At the r2SCAN+rVV10, from the optical spectrum level, CaPt3P (space group P4/nmm, #129) shows a plasma frequency of the Drude term of 3.70 eV.

According to r2SCAN+rVV10, from the optical spectrum, Na2SnBi (space group P4/mmm, #123) has a plasma frequency of the Drude term of 7.57 eV.

At the r2SCAN, from the optical spectrum level, Pd2Te4Se3 (space group P31m, #157) (wavelength: 633, thickness: 10) shows a plasma frequency of the Drude term of 5.90 eV.

At the r2SCAN, from the optical spectrum level, Th2Al2C3 (space group C2/m, #12) (wavelength: 633, thickness: 10) shows a plasma frequency of the Drude term of 1.63 eV.

At the r2SCAN, from the optical spectrum level, BaCu2Ga (space group R-3m, #166) shows a plasma frequency of the Drude term of 5.21 eV.

According to r2SCAN, from the optical spectrum, LiMgGa (space group Pnma) has a plasma frequency of the Drude term of 4.68 eV.

At the r2SCAN+rVV10, from the optical spectrum level, Li2BC (space group P63/mmc, #194) shows a plasma frequency of the Drude term of 5.26 eV.

According to r2SCAN+rVV10, from the optical spectrum, ordered PtIn1.5Ga0.5 (space group P42/mcm, #132) has a plasma frequency of the Drude term of 7.36 eV.

At the r2SCAN, from the optical spectrum level, Ti2Pd3Pt3 (space group P63/mmc, #194) (wavelength: 633, thickness: 10) shows a plasma frequency of the Drude term of 1.60 eV.

At the r2SCAN, from the optical spectrum level, BaAl2 (space group Fd-3m, #227) shows a plasma frequency of the Drude term of 4.88 eV.

At the PBEsol, from the optical spectrum level, NaCaHg (space group Pnma, #62) (wavelength: 350, thickness: 10) shows a plasma frequency of the Drude term of 3.97 eV.

According to r2SCAN, from the optical spectrum, Sr2Pt2In (space group C2/c, #15) has a plasma frequency of the Drude term of 2.41 eV.

At the PBE, from the optical spectrum level, ZrSBr (space group Pmmn) (wavelength: 633, thickness: 10) shows a plasma frequency of the Drude term of 3.54 eV.

At the r2SCAN, from the optical spectrum level, Fe2AlSi (space group Fm-3m, #225) shows a plasma frequency of the Drude term of 5.32 eV.

According to r2SCAN, from the optical spectrum, Ni3GaAl3Si2 (space group I-4m2, #119) has a plasma frequency of the Drude term of 6.91 eV.

According to r2SCAN, from the optical spectrum, Li2PtP (space group R3m) (wavelength: 633, thickness: 10) has a plasma frequency of the Drude term of 5.90 eV.

At the r2SCAN+rVV10, from the optical spectrum level, Li2Y2S3 (space group R-3m, #166) shows a plasma frequency of the Drude term of 3.14 eV.

At the r2SCAN, from the optical spectrum level, MgPtSi (space group Pnma) shows a plasma frequency of the Drude term of 5.10 eV.

At the r2SCAN, from the optical spectrum level, PtAsS (space group P-6m2, #187) shows a plasma frequency of the Drude term of 1.94 eV.

At the r2SCAN, from the optical spectrum level, Sr2Ti2O5 (space group P42/mmc) (wavelength: 633, thickness: 10) shows a plasma frequency of the Drude term of 3.16 eV.

At the PBEsol, from the optical spectrum level, SrAl6Si4 (space group R-3c, #167) (wavelength: 350, thickness: 10) shows a plasma frequency of the Drude term of 4.56 eV.

At the r2SCAN+rVV10, from the optical spectrum level, Pd2IrTe4 (space group P2/m, #10) shows a plasma frequency of the Drude term of 3.53 eV.

According to r2SCAN+rVV10, from the optical spectrum, BaCdSb2 (space group I4/mmm) has a plasma frequency of the Drude term of 3.29 eV.

According to r2SCAN, from the optical spectrum, Hg2Ta3S6 (space group P-6m2, #187) has a plasma frequency of the Drude term of 3.07 eV.

At the PBEsol, from the optical spectrum level, K3Tl5Cu12Te16 (space group P4/mmm) (wavelength: 555, thickness: 200) shows a plasma frequency of the Drude term of 3.97 eV.

At the r2SCAN+rVV10, from the optical spectrum level, Lu2BiO2 (space group I4/mmm, #139) shows a plasma frequency of the Drude term of 4.96 eV.

At the r2SCAN+rVV10, from the optical spectrum level, KMo3Te3 (space group P63/m, #176) (wavelength: 633, thickness: 10) shows a plasma frequency of the Drude term of 1.57 eV.

According to r2SCAN, from the optical spectrum, Ca2MgAl3 (space group R-3m) has a plasma frequency of the Drude term of 5.78 eV.

At the r2SCAN, from the optical spectrum level, RbNi3Se4 (space group P6/mmm, #191) shows a plasma frequency of the Drude term of 1.35 eV.

According to r2SCAN, from the optical spectrum, Mg4Cd2In2Te (space group P-3m1, #164) has a plasma frequency of the Drude term of 5.70 eV.

According to PBE, from the optical spectrum, Y3H4O2 (space group I4/mmm, #139) (wavelength: 633, thickness: 10) has a plasma frequency of the Drude term of 2.52 eV.

At the PBEsol, from the optical spectrum level, URu3C (space group Pm-3m, #221) (wavelength: 633, thickness: 10) shows a plasma frequency of the Drude term of 3.78 eV.